DFT results

## an interstitial O2 molecule in amorphous InGaZnO4 of low density (5.53 g/cm³), charge -1, as a superoxide ion, with O bonded to Ga at 2.29 Å, and O bonded to Zn at 2.12 Å, In at 2.20 Å
r²SCAN results
remark: a learned potential made the glass
bond distance R_O–O: 1.331 Å
ω_max of the defect (harmonic, host fixed): 1148 1/cm
Bader charge averaged over those O atoms: -0.41 e